Relaxed structures from a DFT study of an O vacancy near the interface of SiO2 on Si(110)

They can include metastable forms and reference structures, such as a clean host or a free molecule. Learned potentials proposed many of the starting structures, and made any amorphous part.

A reaction's end (H8O72Si152), relaxed in HSE06:
232
Lattice="10.8886 0 0 0 11.5491 0 -0.1241 0.8352 31.0585" pbc="T T T"
Si 1.518 4.095 0.527
Si 1.495 0.322 0.637
Si 7.911 2.162 0.643
Si 2.851 6.046 0.701
Si 7.947 6.106 0.651
Si 1.427 7.906 0.688
Si 2.713 9.873 0.73
Si 6.572 0.232 0.798
Si 2.896 2.202 0.769
Si 8.023 9.954 0.793
Si 6.672 4.145 0.856
Si 6.66 8.048 0.858
Si 9.485 2.2 2.447
Si 0.01 4.118 2.422
Si -0.007 0.299 2.5
Si 9.507 6.047 2.459
Si 10.864 7.968 2.557
Si 9.512 9.916 2.608
Si 4.061 6.047 2.714
Si 3.98 9.892 2.713
Si 5.332 0.256 2.757
Si 4.056 2.22 2.782
Si 5.402 4.132 2.791
Si 5.367 8.003 2.783
Si 1.284 0.286 4.507
Si 8.176 2.199 4.461
Si 1.274 4.13 4.465
Si 8.182 6.047 4.465
Si 1.285 7.97 4.535
Si 6.809 0.274 4.568
Si 2.628 2.212 4.605
Si 6.831 4.126 4.608
Si 2.64 6.047 4.565
Si 6.82 7.974 4.601
Si 2.623 9.902 4.594
Si 8.171 9.903 4.555
Si 9.494 2.197 6.424
Si 10.845 4.127 6.425
Si 9.493 6.052 6.432
Si 5.418 0.278 6.473
Si 10.85 0.278 6.457
Si 4.049 2.205 6.484
Si 5.424 4.125 6.492
Si 4.049 6.044 6.465
Si 5.418 7.97 6.493
Si 10.849 7.971 6.477
Si 4.051 9.899 6.476
Si 9.501 9.9 6.488
Si 1.343 0.272 8.376
Si 6.77 0.274 8.398
Si 2.699 2.2 8.402
Si 8.133 2.199 8.357
Si 1.334 4.123 8.355
Si 6.774 4.123 8.41
Si 2.702 6.045 8.394
Si 8.13 6.05 8.362
Si 1.344 7.971 8.391
Si 6.768 7.971 8.42
Si 2.705 9.896 8.409
Si 8.129 9.896 8.399
Si 4.056 2.196 10.324
Si 9.505 2.194 10.277
Si -0.026 4.124 10.285
Si 5.417 4.121 10.329
Si 4.059 6.046 10.322
Si 9.504 6.051 10.279
Si -0.014 7.97 10.319
Si 4.061 9.893 10.342
Si 9.509 9.891 10.308
Si -0.021 11.817 10.301
Si 5.418 11.82 10.323
Si 5.421 7.97 10.352
Si 2.684 2.192 12.232
Si 8.146 2.191 12.201
Si 1.335 4.127 12.218
Si 6.792 4.122 12.235
Si 2.703 6.047 12.244
Si 8.152 6.049 12.207
Si 8.161 9.889 12.234
Si 1.336 11.807 12.233
Si 6.794 11.806 12.231
Si 1.342 7.972 12.258
Si 6.789 7.976 12.275
Si 2.707 9.894 12.274
Si 4.08 2.176 14.121
Si 9.532 2.185 14.099
Si -0.016 4.117 14.148
Si 5.42 4.108 14.148
Si 9.511 6.053 14.124
Si 5.431 11.816 14.149
Si 4.086 6.06 14.155
Si -0.011 7.968 14.193
Si 5.427 7.982 14.213
Si 4.05 9.895 14.225
Si 9.505 9.88 14.168
Si -0.017 11.805 14.161
Si 8.236 2.195 16.036
Si 1.466 4.096 15.991
Si 6.81 4.084 16.039
Si 8.101 6.041 15.999
Si 2.781 2.154 16.059
Si 2.72 6.055 16.06
Si 8.089 9.891 16.053
Si 1.334 11.84 16.096
Si 6.806 11.847 16.055
Si 1.307 7.958 16.162
Si 6.715 7.97 16.196
Si 2.677 9.89 16.173
Si 9.532 5.922 17.829
Si 9.662 2.332 17.944
Si 0.222 4.186 17.93
Si 4.138 2.162 17.993
Si 5.472 4.086 17.977
Si 4.04 5.945 18.002
Si 10.698 7.956 18.019
Si 9.438 9.956 17.95
Si -0.033 11.819 18.032
Si 5.475 11.779 17.992
Si 5.277 7.918 18.156
Si 3.997 9.968 18.157
O 8.617 2.752 19.15
O 8.597 5.499 19.126
H 3.241 2.183 19.184
O 8.561 10.092 19.343
O 6.443 11.686 19.32
O 6.38 4.104 19.356
O 1.037 4.325 19.377
O 3.188 5.818 19.402
O 0.875 11.616 19.39
O 3.143 10.305 19.54
O 6.103 7.66 19.575
Si 7.954 4.127 19.701
Si 7.452 10.834 20.243
Si 1.96 5.299 20.307
Si 0.332 7.926 20.302
Si 1.784 10.684 20.353
O 1.12 6.591 20.79
O 1.081 9.289 20.756
H 9.903 7.921 20.964
Si 6.119 8.174 21.099
O 6.692 9.682 21.082
O 8.237 4.13 21.264
O 8.102 11.873 21.295
O 2.485 4.545 21.636
O 4.63 8.243 21.745
O 1.966 11.502 21.725
O 6.96 7.186 22.086
O 4.966 3.97 22.357
O 3.058 2.135 22.477
Si 3.379 3.712 22.701
Si 8.696 4.577 22.72
Si 7.69 0.802 22.782
O 6.619 1.997 22.768
O 9.158 6.135 22.804
Si 2.057 0.975 22.97
O 9.925 3.664 23.203
Si 8.075 7.25 23.276
Si 4.424 8.356 23.344
O 0.671 1.665 23.445
Si 6.086 3.384 23.383
O 8.394 8.842 23.432
O 6.975 11.134 23.529
O 9.005 1.22 23.595
O 7.363 4.348 23.621
H 0.717 5.228 23.614
O 3.196 9.312 23.707
H 1.09 5.832 23.826
O 4.03 6.891 23.926
Si 10.168 2.258 23.971
O 5.798 8.897 24.023
Si 7.206 9.693 24.173
O 2.643 11.758 24.27
H 0.374 9.16 24.622
O 0.782 10.024 24.638
O 5.323 3.225 24.814
O 7.803 6.842 24.839
Si 2.378 10.238 24.751
Si 3.78 3.74 25.062
Si 3.527 6.698 25.455
O 10.091 2.553 25.566
O 1.951 7.069 25.611
O 7.592 9.932 25.721
O 3.783 5.165 25.857
O 10.249 7.199 25.924
O 3.067 2.675 26.063
O 9.063 4.907 26.137
Si 8.782 6.497 26.084
H 6.559 12.22 26.237
O 2.907 9.962 26.261
O 4.358 7.745 26.35
Si 9.457 3.462 26.744
Si 0.771 7.088 26.714
Si 6.753 10.868 26.759
Si 4.085 9.185 27.05
O 5.347 10.151 26.998
O 8.138 2.819 27.435
O 8.104 7.064 27.432
O 1.387 1.301 27.576
Si 2.645 2.312 27.577
O 0.873 5.793 27.639
O 0.983 8.334 27.698
O 10.497 3.608 27.976
O 7.503 10.93 28.185
O 3.82 1.587 28.432
O 2.207 3.666 28.356
O 9.887 12.056 28.374
O 9.681 9.461 28.526
Si 0.831 4.482 28.554
O 3.835 8.815 28.608
Si 7.483 3.381 28.806
O 7.463 4.976 28.756
Si 7.424 6.571 28.805
Si 0.565 12.141 28.763
O 5.948 2.929 28.897
O 5.896 7.1 28.891
Si 0.35 9.207 28.877
O 1.12 10.629 28.946
Si 8.931 10.848 28.883
Si 4.781 2.105 29.625
Si 4.742 7.956 29.642
O 8.319 2.913 30.123
O 0.629 4.861 30.112
O 8.287 7.037 30.107
O 0.707 1.349 30.187
O 0.471 8.525 30.332
O 5.478 0.936 30.505
O 3.749 6.974 30.459
O 8.8 10.922 30.484
O 3.916 3.023 30.634
O 5.488 8.978 30.643
H 3.535 10.71 30.65
H 5.573 5.022 30.797

A reaction's end (H8O72Si152), relaxed in HSE06:
232
Lattice="10.8886 0 0 0 11.5491 0 -0.1241 0.8352 31.0585" pbc="T T T"
Si 1.528 0.302 0.638
Si 1.518 4.087 0.563
Si 7.94 2.166 0.682
Si 2.864 6.038 0.699
Si 7.957 6.063 0.657
Si 1.442 7.89 0.7
Si 2.741 9.852 0.743
Si 2.918 2.203 0.826
Si 8.091 9.909 0.837
Si 6.671 4.126 0.899
Si 6.692 8.025 0.863
Si 6.68 0.203 0.956
Si 0.033 0.295 2.511
Si 9.526 2.199 2.464
Si 0.038 4.117 2.462
Si 9.525 6.036 2.463
Si 0.006 7.947 2.576
Si 9.571 9.899 2.636
Si 4.074 6.038 2.712
Si 4.008 9.877 2.725
Si 5.35 0.249 2.838
Si 4.051 2.203 2.846
Si 5.394 4.116 2.82
Si 5.392 7.987 2.785
Si 1.303 0.279 4.524
Si 8.194 2.196 4.466
Si 1.296 4.132 4.492
Si 8.195 6.042 4.465
Si 1.309 7.962 4.549
Si 6.834 0.271 4.622
Si 6.846 4.122 4.616
Si 2.662 6.045 4.567
Si 6.841 7.971 4.603
Si 2.643 9.895 4.599
Si 8.193 9.899 4.561
Si 2.633 2.207 4.658
Si 9.508 2.201 6.425
Si 10.852 4.133 6.43
Si 9.502 6.056 6.431
Si 5.43 0.28 6.504
Si 10.859 0.277 6.461
Si 4.068 2.208 6.512
Si 5.44 4.128 6.498
Si 4.072 6.049 6.453
Si 5.434 7.976 6.49
Si 10.859 7.972 6.478
Si 4.065 9.902 6.48
Si 9.514 9.9 6.494
Si 8.139 2.207 8.349
Si 1.345 4.134 8.345
Si 1.352 0.282 8.374
Si 6.781 0.282 8.415
Si 2.705 2.211 8.412
Si 6.786 4.132 8.411
Si 2.711 6.056 8.364
Si 8.134 6.062 8.355
Si 1.353 7.979 8.386
Si 6.777 7.984 8.415
Si 2.711 9.905 8.403
Si 8.136 9.906 8.397
Si -0.018 0.285 10.29
Si 5.417 0.285 10.324
Si 4.061 2.213 10.325
Si 9.51 2.209 10.26
Si -0.027 4.141 10.256
Si 5.421 4.138 10.321
Si 4.068 6.064 10.277
Si 9.507 6.069 10.266
Si -0.014 7.987 10.306
Si 5.423 7.991 10.337
Si 4.06 9.91 10.334
Si 9.516 9.909 10.298
Si 2.68 2.216 12.22
Si 8.144 2.21 12.176
Si 6.796 4.142 12.223
Si 1.333 4.151 12.173
Si 2.696 6.074 12.17
Si 8.147 6.074 12.187
Si 1.336 7.995 12.241
Si 8.165 9.916 12.219
Si 1.331 11.836 12.222
Si 6.793 11.827 12.221
Si 6.794 8.007 12.255
Si 2.694 9.919 12.255
Si 4.099 6.096 14.04
Si 4.074 2.202 14.104
Si 9.519 2.216 14.073
Si -0.03 4.146 14.082
Si 5.411 4.135 14.124
Si 9.499 6.084 14.102
Si 9.509 9.915 14.148
Si -0.021 11.842 14.148
Si 5.42 11.838 14.128
Si -0.02 7.998 14.176
Si 5.419 8.028 14.177
Si 4.033 9.926 14.199
Si 1.47 4.13 15.887
Si 2.723 6.095 15.899
Si 2.773 2.185 16.039
Si 8.191 2.231 15.992
Si 6.766 4.131 16.04
Si 8.05 6.094 15.951
Si 8.103 9.934 16.034
Si 6.793 11.874 16.028
Si 1.299 7.984 16.139
Si 2.665 9.916 16.149
Si 1.327 11.869 16.086
Si 6.714 8.038 16.154
Si 0.121 4.232 17.734
Si 9.471 5.981 17.763
Si 4.039 6.061 17.809
Si 9.62 2.349 17.877
Si 4.121 2.205 17.98
Si 5.429 4.152 17.999
Si 10.703 7.97 18.024
Si 9.433 9.976 17.953
Si -0.045 11.844 18.022
Si 5.463 11.824 17.961
Si 5.301 7.985 18.113
Si 3.991 10.013 18.127
O 2.898 6.201 18.98
O 8.589 2.792 19.089
O 8.591 5.532 19.092
H 3.21 2.176 19.158
O 0.916 4.421 19.171
O 8.545 10.122 19.341
O 6.42 11.706 19.295
O 6.364 4.168 19.365
O 0.85 11.625 19.388
O 3.147 10.353 19.515
O 6.045 7.668 19.57
Si 7.952 4.162 19.675
Si 1.931 5.391 19.97
Si 7.418 10.854 20.23
Si 0.372 7.92 20.317
Si 1.79 10.71 20.342
O 2.855 4.412 20.836
O 1.139 6.546 20.792
O 1.132 9.291 20.751
H 9.958 7.929 21.006
Si 6.093 8.181 21.097
O 6.654 9.695 21.059
O 8.286 4.13 21.231
O 8.033 11.903 21.294
O 1.987 11.56 21.699
O 4.622 8.225 21.785
O 6.967 7.205 22.072
Si 3.233 3.886 22.307
O 2.9 2.305 22.458
O 4.837 4.058 22.525
O 6.489 2.011 22.739
Si 8.687 4.582 22.706
Si 7.596 0.838 22.773
O 9.15 6.14 22.792
Si 2.018 1.046 22.944
H 2.438 4.732 23.194
O 9.914 3.697 23.252
Si 8.075 7.257 23.274
O 0.583 1.609 23.441
Si 6.017 3.4 23.416
Si 4.43 8.344 23.389
O 8.39 8.852 23.434
O 6.932 11.143 23.529
O 8.891 1.302 23.592
O 7.32 4.352 23.559
O 3.225 9.338 23.74
Si 10.114 2.264 23.983
O 4.05 6.881 23.987
O 5.815 8.879 24.05
Si 7.205 9.707 24.175
O 2.673 11.834 24.225
H 2.881 3.412 24.62
H 0.408 9.237 24.65
O 0.811 10.103 24.608
Si 2.407 10.314 24.739
O 7.828 6.827 24.84
O 5.41 3.19 24.906
Si 3.982 3.602 25.547
Si 3.572 6.645 25.517
O 10.066 2.503 25.592
O 1.966 6.877 25.647
O 7.612 9.953 25.716
O 3.982 5.163 26.008
O 10.269 7.09 25.966
Si 8.779 6.432 26.093
O 9.018 4.836 26.151
O 2.9 10.03 26.263
H 6.622 12.243 26.291
O 4.311 7.783 26.38
O 3.66 2.579 26.736
Si 9.428 3.403 26.776
Si 0.792 6.975 26.752
Si 6.775 10.871 26.771
O 5.344 10.186 26.959
Si 4.071 9.235 27.055
O 8.091 6.98 27.444
O 8.109 2.758 27.468
O 1.428 1.277 27.636
O 0.901 5.711 27.724
O 1.003 8.259 27.697
Si 2.707 2.205 27.957
O 10.469 3.56 28.011
O 7.507 10.858 28.208
O 9.894 11.99 28.364
O 9.692 9.395 28.54
O 2.157 3.58 28.611
O 3.852 8.884 28.623
Si 0.777 4.42 28.66
O 7.271 4.899 28.717
Si 7.404 3.307 28.82
Si 7.367 6.495 28.797
Si 0.564 12.076 28.781
O 5.907 2.72 28.923
O 5.876 7.117 28.874
Si 0.367 9.141 28.875
O 1.13 10.568 28.932
Si 8.94 10.785 28.895
O 3.64 1.362 28.972
Si 4.745 7.987 29.64
Si 4.819 2 29.865
O 8.277 2.921 30.141
O 8.259 6.908 30.098
O 0.676 1.275 30.214
O 0.526 4.836 30.203
O 0.493 8.485 30.342
O 3.744 7.001 30.446
O 8.819 10.887 30.496
O 5.555 0.846 30.703
O 5.521 8.976 30.65
H 3.557 10.666 30.662
O 4.087 3.059 30.844
H 5.604 5.03 30.815
